First-principles data

rhombohedral LaAlO3 [R-3c], La-site Y by DFT-HSE06 (remark: this charge state isn't settled) -> shortest Y–O separation, defect charge +2 2.31 Å, distance of the Y atom from the lattice site, charge +2 0.33 Å, shortest Y–O separation, defect charge 0 2.36 Å, distance of the Y atom from the lattice site, charge 0 0.06 Å